Crystal	Theory	Remark	E_ads(step foot) relative to the gas-phase atom (negative = exothermic) [eV]
Ir monomer at an A step (square microfacet) on Pd(111)	r²SCAN+rVV10	this method missed its lab check on metal adatoms; the adatom is metastable, as it's lower once it enters or rearranges the surface; functionals disagree on its spin; the slab's magnetism may be an artefact	-5.764
adsorbed Al monomer at a type-B step (triangular microfacet) on Zn(0001)	r²SCAN+rVV10	this method missed its lab check on metal adatoms; the adatom is metastable, as it's lower once it enters or rearranges the surface	-3.137